Simulation summary

NiW3B4 (Cm) by GGA-PBEsol (remark: doubtful: the cell and its end members may not have kept one structure) -> ΔH<sub>mix</sub> relative to WB (Cmcm) and NiB (Cmcm) 70.33 meV atom⁻¹